{"compound": "tetragonal Cu2IBr", "space_group": "P-4m2", "method": "r²SCAN+rVV10", "enthalpy of formation [eV per atom]": -0.23}